Calculated properties

DFT (r2SCAN) gives ScMg2Ag2 (Cmmm, orthorhombic) an absorption cross section per particle volume (C_abs/V) for a small sphere immersed in water, 400 to 700 nm of 18 μm²/μm³ and an absorption cross section per particle volume (C_abs/V) for a small sphere immersed in water, 700 to 1350 nm of 5.6 μm²/μm³.

DFT (r2SCAN) gives ZnO (zinc oxide) (R3m, rhombohedral) a hydrostatic pressure coefficient of the energy gap of 9.6 meV/GPa, a theoretical volume deformation potential of the band gap a_V of -1.44 eV, a theoretical volume deformation potential of the minimum direct band gap of -1.44 eV and a hydrostatic bulk modulus of 150 GPa. As measured, ZnO (hexagonal, P63mc) has a bulk modulus of 143 GPa (polycrystal, 293 K). As measured, ZnO (wurtzite, P63mc) has a pressure slope of the gap of 25 meV/GPa (direct gap).

DFT (r2SCAN) gives ZnBeS2 (R3m, rhombohedral) an EFG tensor eigenvalue V_zz for Zn of -0.27 ×10²¹ V/m², a η_Q(Zn) of 0.00, a modulus of the zinc nuclear quadrupole coupling e²Qq/h of 0.799 MHz, a max. NQR freq. (Zn) of 0.240 MHz, an EFG tensor eigenvalue V_zz for Be of -0.085 ×10²¹ V/m² and a η_Q(Be) of 0.00.

DFT (r2SCAN) predicts that YIr4In (F-43m) has a colour parameter L* of 87, a CIELAB red-green coordinate a* of -2, a b* value of 10 and a chroma C* of 11.

DFT (r2SCAN) gives Ca2Zn2Si3 (Cmcm) an unscreened plasma frequency of 2.38 eV, an rms Fermi velocity ⟨v_F²⟩^(1/2) of 4.55 ×10⁵ m/s, a ρ·λ of 45.3 ×10⁻¹⁶ Ω m², a minimum plasma frequency of 1.58 eV, a maximum Drude plasma frequency of 3.33 eV and a product of resistivity and electron mean free path along the most favourable axis of 26.6 ×10⁻¹⁶ Ω m².

DFT (r2SCAN) predicts that LuCuSn (P63/mmc, hexagonal) has an average volume of lutetium atoms by Bader partitioning of 15.8 Å^3, an average volume of copper atoms by Bader partitioning of 17.6 Å^3 and an average volume of tin atoms by Bader partitioning of 28.1 Å^3.

DFT (r2SCAN) predicts that Ta3W (Pm-3n, cubic) has an imaginary part of the dielectric constant due to interband transitions at 3 eV of 20 and an imaginary part of the dielectric constant due to interband transitions at 5 eV of 9.4.

DFT (r2SCAN) predicts that Cu4Au3Ga2 (C2/m, monoclinic) has an absorption cross section per particle volume (C_abs/V) for a small sphere immersed in water, 400 to 700 nm of 20 μm²/μm³ and an absorption cross section per particle volume (C_abs/V) for a small sphere immersed in water, 700 to 1350 nm of 2.5 μm²/μm³.

r2SCAN+U predicts that Sr2LaNpO6 (P21/c, monoclinic) has an average volume of strontium atoms by Bader partitioning of 17.3 Å^3, an average volume of lanthanum atoms by Bader partitioning of 18.6 Å^3, an average volume of neptunium atoms by Bader partitioning of 15.1 Å^3 and an average volume of oxygen atoms by Bader partitioning of 15.7 Å^3.

DFT (r2SCAN) predicts that K2Li2ZrO4 (C2/m, monoclinic) has a ΔE(VB1–VB2) of 0.01 eV.

DFT (r2SCAN) gives CuAg7 (R-3m) an imaginary part of the dielectric constant due to interband transitions at 0.5 eV of 7.8, an imaginary part of the dielectric constant due to interband transitions at 0.75 eV of 2.2, an imaginary part of the dielectric constant due to interband transitions at 1 eV of 0.72, an imaginary part of the dielectric constant due to interband transitions at 1.25 eV of 0.40, an imaginary part of the dielectric constant due to interband transitions at 1.5 eV of 0.24 and an imaginary part of the dielectric constant due to interband transitions at 2 eV of 0.62.

r2SCAN+rVV10 gives Tl2SeBr2Cl4 (I4/m, tetragonal) an in-plane electron effective mass m*_ab of 0.61 mₑ and an electron effective mass along [001] of 0.38 mₑ.

r2SCAN+rVV10 gives Ca2LaInSe4 (P2/m, monoclinic) a C11 of 82.8 GPa, a C12 of 24.5 GPa, a C13 of 41.0 GPa, a C22 of 80.9 GPa, a C23 of 34.2 GPa and a C33 of 72.9 GPa.

r2SCAN+U gives GaVF4 (C2/c, monoclinic) a shear modulus of 25.9 GPa, a tensile modulus of 62.9 GPa, a Poisson ratio (ν) of 0.21, a D_calc of 3.94 g/cm3, a hydrostatic bulk modulus of 36.4 GPa and a universal anisotropy index A^U of 0.90.

DFT (r2SCAN) predicts that Ca2Ir2AlSn3 (Cm, monoclinic) has an average volume of calcium atoms by Bader partitioning of 13.9 Å^3, an average volume of iridium atoms by Bader partitioning of 29.6 Å^3, an average volume of aluminum atoms by Bader partitioning of 11.0 Å^3 and an average volume of tin atoms by Bader partitioning of 25.0 Å^3.

DFT (r2SCAN) gives ordered Hf1.5Ti0.5Rh (P4mm, tetragonal) a R(450 nm) of 50 %, a R(550 nm) of 60 %, a R(633 nm) of 56 % and a R(650 nm) of 56 %.